compound, space group, case, method, remark, result
α-cristobalite SiO₂(101) surface with 4.9 single silanol groups/nm², -, "reaction Al-O-H* + Zr(NMe2)4 → Al-O-Zr(NMe2)3* + HNMe2 (next cycle's ligand exchange; following O-H* + AlMe3 → O-AlMe2* + CH4 and then O-AlMe2* + H2O → O-AlMe(OH)* + CH4 and then O-AlMe(OH)* + H2O → O-Al(OH)2* + CH4; the grafted Al is bonded to one O and one OH of the surface), simulation box cross-sectional area: 1.63 nm2", HSE06-D3(BJ)//r²SCAN+rVV10, r2SCAN+rVV10 missed its lab check on barriers; a lower path may exist; other bonds change too; the starting surface has a lower form, "E_a (from the adsorbed state) 0.59 eV; saddle-point energy relative to the reactant asymptote -1.71 eV; transition-state energy relative to the adsorbed products 1.30 eV; effective activation barrier E_eff (maximum height of any state above any preceding state, desorption included) 1.77 eV"
monoclinic hafnium oxide, P2₁/c, "complex formed by niobium at the hafnium position and lanthanum at the hafnium position, charge +2, spin 1, about C1 symmetry, nucleus: Hf with 7 O at 2.00 to 2.42 Å, 7.44 Å from the atom with the most spin", r²SCAN on HSE06 geometries, -, net spin within the atom's Voronoi cell -0.013 electrons